DFT results

| Compound | Space group | Theory | Remark | Formation energy referenced to the C2/m phases of In2Te5 and In2S5 [meV atom⁻¹] |
|---|---|---|---|---|
| In2Te2S3 | C2/m, monoclinic | rev-vdW-DF2 | doubtful: the cell and its end members may not have kept one structure | -27.03 |